First-principles data

CaGeSe2 (Pm, monoclinic); r2SCAN+rVV10; formation energy: -1.25 eV per atom
cesium tetrabromomercurate(II) (Cs2HgBr4) (P21/c, monoclinic); r2SCAN+rVV10; ρ: 4.76 g cm⁻³; energy above the convex hull of competing phases: 3 meV/atom; energy of cohesion: 2.61 eV per atom
elpasolite Rb2NaGaF6; r2SCAN; computed bandgap: 7.27 eV
germanium difluoride (GeF2) (Pnma, orthorhombic); r2SCAN+rVV10; ρ: 4.09 g cm⁻³; energy above the convex hull of competing phases: 50 meV/atom; energy of cohesion: 4.12 eV per atom; vs lab value: GeF2 (P212121): cohesive energy = 4.19 eV per atom (heats of formation); GeF2 (orthorhombic, P212121): density = 3.64 g/cm³ (298 K)
Rb3Ru2Br9 (R3m, rhombohedral); r2SCAN; ρ: 4.48 g cm⁻³; energy above the convex hull of competing phases: 14 meV/atom; energy of cohesion: 3.04 eV per atom
SrCu2SiS4 (I-42m); r2SCAN; net spin moment: 0.00 μB per atom
lanthanum metaborate (LaB3O6) (Cc, monoclinic); HSE06; computed bandgap: 7.23 eV
NbFeGe (Pnma, orthorhombic); r2SCAN; ρ: 8.31 g cm⁻³; energy of cohesion: 5.35 eV per atom; total density of states (TDOS) at EF: 0.47 per eV per atom
KLi2WO3F3 (R3, rhombohedral); r2SCAN+rVV10; shear modulus: 26 GPa; elastic modulus: 67 GPa
(SBr3)(BBr4) (R3m, rhombohedral); r2SCAN+D4; net spin moment: 0.00 μB per atom
HfOsP (Pnma, orthorhombic); r2SCAN; formation energy: -0.97 eV per atom
NaNi2P (P63/mmc, hexagonal); r2SCAN; mean atomic volume: 16.0 Å3/atom
RbErO2 (R-3m, rhombohedral); HSE06 (remark: 4f levels left out); computed bandgap: 5.14 eV
ordered Rb0.5Li0.5F (Fd-3m, cubic); PBE; computed bandgap: 4.77 eV
TlMgBr3 (R-3, rhombohedral); r2SCAN+rVV10; ρ: 4.92 g cm⁻³; energy above the convex hull of competing phases: 64 meV/atom; energy of cohesion: 3.08 eV per atom
LiNi3H4 (Pm-3n, cubic); r2SCAN; ρ: 5.80 g cm⁻³; energy of cohesion: 3.17 eV per atom; total density of states (TDOS) at EF: 0.266 per eV per atom
AgNO3 (Pnma); r2SCAN; net spin moment: 0.00 μB per atom
Fe2CoRh (F-43m, cubic); PBE; ρ: 9.04 g cm⁻³; energy above the convex hull of competing phases: 104 meV/atom; energy of cohesion: 5.10 eV per atom; total density of states (TDOS) at EF: 0.99 per eV per atom
silver isocyanate (AgOCN) (P21/m, monoclinic); optB86b-vdW; net spin moment: 0.00 μB per atom
barium tungstate (BaWO4) (P4/nbm, tetragonal); HSE06; formation energy: -2.64 eV per atom; vs lab value: BaWO4 (I41/a): formation enthalpy = -407.7 kcal/mol, or -2.947 eV/atom (298 K)
LaRu3Si2 (P6/mmm, hexagonal); r2SCAN; bulk modulus B0: 183 GPa
CsGa(CN2)2 (I4/mcm, tetragonal); r2SCAN+rVV10; mean atomic volume: 18.1 Å3/atom
K2NaSb (P63/mmc, hexagonal); HSEsol; formation energy: -0.51 eV per atom
ThScSb (P4/nmm); r2SCAN+rVV10 (remark: the magnetic order is undecided); largest atom-resolved magnetic moment: 0.28 μB; magnetic polarization J: 0.05 T; abs(P(EF)): 31 %; energy advantage of parallel spin alignment over the best alternative arrangement: 2 meV per magnetic atom